Compound & Space group & System & Theory & Remark & Result \\
\hline
Zr3AuC & Cmcm & (110) surface, 12.9 Å film & HSE06 & - & D(E) averaged from about 0.2 eV below to about 0.2 eV above E$_{F}$ 0.463 states/eV per atom \\
CeClTe & - & slab cut parallel to the (001) plane, about 8 Å thick & HSE06 & doubtful & theoretical energy gap 1.7 eV \\